With HISS, we obtain for interstitial H in amorphous InGaZnO4 (cooled at 3 K/ps) (168-atom sample no. 2, Fermi level at the conduction band minimum, against ½H2) (remark: a learned potential made the glass; not checked against measurements) a lowest defect formation energy over all sites, charge state +1 of -0.58 eV, a minimum E<sub>form</sub> over sites (q = -1, non-hydride structures omitted at q = -1) of 0.46 eV and a formation energy at the energetically preferred site for a hydroxyl beside a pair of trapped electrons, net charge -1 of 0.25 eV.